{"formula": "Cr₆GaAs", "sg": "Pm3̄, #200", "case": "mercury at the gallium position, 1 in 4", "xc": "TM", "substitution energy [eV]": 2.93}
{"formula": "InGaAl₂P₄", "sg": "Amm2, #38", "case": "lead at the indium position, 1 in 4", "xc": "LDA", "remark": "doubtful: it includes the strain energy of another functional's geometry", "substitution energy [eV]": 1.73}
{"formula": "Cu₄Ga₃AlO₈", "sg": "P2/m, #10", "case": "lead at the copper position (site 1 of 2), 1 in 8", "xc": "PET-OMat-S (machine-learned potential)", "substitution energy [eV]": 1.31}
{"formula": "L12 Pd₃Sn", "case": "bismuth at the palladium position, 1 in 24", "xc": "PBEsol", "remark": "doubtful", "substitution energy [eV]": 1.88}